r2SCAN+U+rVV10 gives NH4MnPO4·H2O (Pmn2_1, orthorhombic) a ⟨μ_spin(Mn)⟩ including induced moments of 5 μB.
r2SCAN+U predicts that EuCuSn2 (Cmcm, orthorhombic) has a ⟨μ_spin(Eu)⟩ including induced moments of 7.09 μB.
r²SCAN gives CrP2O8 (C2/c, monoclinic) a ⟨μ_spin(Cr)⟩ including induced moments of 2 μB.
r²SCAN gives Li5MoO5 (C2/m, monoclinic) a ⟨μ_spin(Mo)⟩ including induced moments of 0.71 μB.
r²SCAN gives CuAlCr4Se8 (F-43m, cubic) a ⟨μ_spin(Cr)⟩ including induced moments of 3 μB.
r²SCAN predicts that Ac2CuO4 (I4/mmm) has a ⟨μ_spin(Cu)⟩ including induced moments of 0.64 μB.
r²SCAN predicts that La3BeTiS7 (P6_3, hexagonal) has a ⟨μ_spin(Ti)⟩ including induced moments of 0.48 μB.
r2SCAN+U gives Li3Ni3IO8 (R-3m, rhombohedral) a ⟨μ_spin(Ni)⟩ including induced moments of 2 μB.
r²SCAN gives Ba3CaRh2O9 (P-3m1) a ⟨μ_spin(Rh)⟩ including induced moments of 1.99 μB.
r2SCAN+U gives BaLaCoNbO6 (P1) a ⟨μ_spin(Co)⟩ including induced moments of 3 μB.
r2SCAN+rVV10 predicts that CoIn2Se4 (I-4, tetragonal) has a ⟨μ_spin(Co)⟩ including induced moments of 3 μB.
r2SCAN+U predicts that HfTiMoO6 (P4_2nm, tetragonal) has a ⟨μ_spin(Mo)⟩ including induced moments of 2 μB.